Calculations on Cs2ZnSi (cesium zinc silicide) (Cmcm) with PET-MAD-S 1.6 (machine-learned potential) yield an arithmetic mean of the Voigt and Reuss shear moduli of 7.21 GPa, a VRH Young's modulus of 18.76 GPa, a VRH Poisson's ratio of 0.300, an isotropic aggregate V_P of 2.532 km s⁻¹, an aggregate shear-wave velocity V_S of 1.352 km s⁻¹ and a θ_D^el of 134.0 K.
With PET-OMat-S (machine-learned potential), we obtain for Ru2CoCu5 (P3m1) an arithmetic mean of the Voigt and Reuss shear moduli of 69.49 GPa, a VRH Young's modulus of 183.5 GPa, a single-crystal elastic constant C11 of 289.5 GPa, a single-crystal elastic constant C12 of 140.4 GPa, a single-crystal elastic constant C13 of 99.62 GPa and a single-crystal elastic constant C33 of 279.1 GPa.
With SevenNet-l3i5 (machine-learned potential), we obtain for CuFeCl3I (P1) (remark: not the ground state) an arithmetic mean of the Voigt and Reuss shear moduli of 3.90 GPa, a VRH Young's modulus of 9.86 GPa, a VRH Poisson's ratio of 0.265, an isotropic aggregate V_P of 1.991 km s⁻¹, an aggregate shear-wave velocity V_S of 1.125 km s⁻¹ and a θ_D^el of 117.7 K.
With MACE-MPA-0 (machine-learned potential), we obtain for Mg2Ge2Sb3P (C2) an arithmetic mean of the Voigt and Reuss shear moduli of 13.08 GPa, a VRH Young's modulus of 35.80 GPa, a VRH Poisson's ratio of 0.368, an isotropic aggregate V_P of 3.855 km s⁻¹, an aggregate shear-wave velocity V_S of 1.761 km s⁻¹ and a θ_D^el of 192.2 K.